First-principles data

With r2SCAN+D3(BJ), we obtain for a sheet of HfZr2S6 [P-31m] (2 layers) an electron affinity χ of 5.25 eV.
Calculations on the (100) surface of tetragonal YCuOSe [No. 129] (film thickness 9.6 Å) with DFT-PBEsol yield an electron affinity χ of 2.79 eV.
Calculations on the (111) surface of MoO2 [Fm-3m] (8.5 Å film) with DFT-HSE06 yield an electron affinity χ of 3.75 eV.
Calculations on the (010) surface of NaCoNi2O6 [C2/m] (12.5 Å film) with DFT-PBEsol yield an electron affinity χ of 5.42 eV.